Calculated properties

At the MACE-MPA-0 (machine-learned potential) level, NbO₄V [#51] (+3% strain applied along the [010] axis) shows a cell volume per atom of 18.9 Å³/atom.
According to SevenNet-l3i5 (machine-learned potential), Ca₂NbO₆Sc [#87] has a lowest zone-centre optic mode frequency (negative when imaginary) of -155.7 cm-1.
At the rev-vdW-DF2 level, HgP₂Ru [#160] (at a pressure of 6 GPa) shows a cell volume per atom of 20.0 Å³/atom.
At the LDA level, BaO₆PbZr₂ [#25] (-2.4% strain applied along the [100] axis) (remark: doubtful) shows a m_h* (harmonic average over directions) of 1.401 m_e.
At the LDA level, La3Ti2CoO9 [P4/mmm] (at 16 GPa) shows a net magnetization of 0.02 μB/atom.
At the PBE level, KLaMg₂O₄ [#123] (+3% biaxial strain parallel to (001), zero out-of-plane strain) shows a calculated min. direct gap of 1.218 eV.
At the PBE level, Co₃GeNiSi [#6] (+4.5% isotropic strain within the (010) plane) shows a maximum first-shell Si–neighbour separation r_max of 2.905 angstrom and a perpendicular strain ε_⊥ along the (010) normal of -4.038 %.
At the PBEsol level, Co₃CuNi [#160] ([0001] axis strained by +1.6%, remaining dimensions unchanged) shows an electronic density of states near the Fermi level (within about 0.2 eV) of 0.910 states/eV per atom, a degree of spin polarisation around E_F of -65.30 %, a largest local magnetic moment (spin contribution) of 1.717 μB and an energy difference ΔE with respect to the unstrained lattice of 2.507 meV atom⁻¹.
At the PBEsol level, Ba2SrSO6 [Fm-3m] shows a total (electronic + ionic) dielectric constant of 16.4.
At the PBE level, Li3TlTe3 [Pm-3m] shows a unit-cell parameter a of 6.025 angstrom, a density of 4.616 g/cc, an average nearest-neighbour interatomic distance of 3.013 angstrom, a smallest first-neighbour distance of thallium of 3.013 angstrom and a maximum first-shell Tl–neighbour separation r_max of 3.013 angstrom.
According to revPBE, ordered Sc₀.₂₅Ga₀.₅Al₀.₂₅N [#111] (remark: without LO-TO splitting) has a highest phonon wavenumber at q = 0 (without LO–TO splitting) of 674 cm-1.
According to PBE, Cd₂O₇Sb₂ [#12] has a cell volume per atom of 16.3 Å³/atom.